Calculated properties

Cs2NiO6Pu in C2/m, No. 12; r2SCAN+U; nearest neighbours (Ni–O) 1.89 Å; nearest neighbours (Pu–O) 1.95 Å; nearest neighbours (Cs–O) 3.18 Å
Li2PbBeO4 in I-4; r²SCAN; nearest neighbours (Be–O) 1.66 Å; nearest neighbours (Li–O) 1.94 Å; nearest neighbours (Pb–O) 2.07 Å
BaIrK2O5 in Immm, No. 71; r²SCAN; nearest neighbours (Ir–O) 1.93 Å; nearest neighbours (K–O) 2.69 Å; nearest neighbours (Ba–O) 2.84 Å
AlAu3Sn in C2/m, No. 12; r²SCAN; nearest neighbours (Au–Al) 2.51 Å; nearest neighbours (Au–Sn) 2.79 Å
La2Rh3Ga2 in Cmcm; r²SCAN; nearest neighbours (Rh–Rh) 2.53 Å; nearest neighbours (Rh–Ga) 2.55 Å; nearest neighbours (La–Rh) 2.87 Å
Rb3WF8 in Cmc21; r2SCAN+U; nearest neighbours (W–F) 1.95 Å; nearest neighbours (Rb–F) 2.79 Å
Ca3Au3Si in C2/m; r²SCAN; nearest neighbours (Au–Si) 2.47 Å; nearest neighbours (Au–Au) 2.81 Å; nearest neighbours (Ca–Au) 3.03 Å
Pd2Pt4Cu3 in P3m1; r²SCAN; nearest neighbours (Pd–Cu) 2.62 Å; nearest neighbours (Pt–Cu) 2.64 Å
YRh6Ga5 in Cmmm; r²SCAN; nearest neighbours (Rh–Ga) 2.56 Å; nearest neighbours (Y–Rh) 2.75 Å
C10H8HgI2N2S2 in C2/c, No. 15; r2SCAN+rVV10; nearest neighbours (H–C) 1.08 Å; nearest neighbours (N–C) 1.33 Å; nearest neighbours (C–C) 1.38 Å; nearest neighbours (C–S) 1.77 Å; nearest neighbours (N–Hg) 2.45 Å; nearest neighbours (Hg–I) 2.69 Å
Ca3In3NiSi2 in P-62m, No. 189; r²SCAN; nearest neighbours (Ni–In) 2.79 Å; nearest neighbours (In–Si) 2.80 Å; nearest neighbours (Ca–Ni) 3.00 Å
Bi3Cl2NaO4 in Amm2, No. 38; r²SCAN; nearest neighbours (Bi–O) 2.22 Å; nearest neighbours (Na–O) 2.37 Å; nearest neighbours (Na–Cl) 3.25 Å
Ga2La3Pd4 in C2/m, No. 12; r²SCAN; nearest neighbours (Pd–Ga) 2.61 Å; nearest neighbours (La–Pd) 2.94 Å
Ag3BiPd4 in I4/mmm, No. 139; r²SCAN; nearest neighbours (Pd–Ag) 2.77 Å; nearest neighbours (Pd–Bi) 2.82 Å
LaMg2Si2 in P4/mmm; r²SCAN; nearest neighbours (Si–Si) 2.31 Å; nearest neighbours (Mg–Si) 2.78 Å; nearest neighbours (La–Si) 3.27 Å
Ir2RuY4 in R-3m, No. 166; r²SCAN; nearest neighbours (Y–Ir) 2.93 Å; nearest neighbours (Y–Ru) 2.93 Å